DFT results

| compound | case | theory | remark | Mo 3d5/2 core-level binding energy relative to EF (calibrated against one experimental peak) [eV] | Mo 3d5/2 binding energy shift relative to the substrate peak [eV] |
|---|---|---|---|---|---|
| adsorbate-free Mo(110) | surface Mo atom (bonded to H and 10 Mo, and to C of the adsorbate; level with the adsorbate-free surface's top heavy atom; one of 2 alike) beside the adsorbed product of the step Pt(MeCp)Me3 → Pt(MeCp)Me2* + Me*, coverage 0.89 per nm² | RPBE ΔSCF on r2SCAN+rVV10 geometries | its lab check passed, but had no case like this; the product may have lower forms | 227.75 | -0.14 |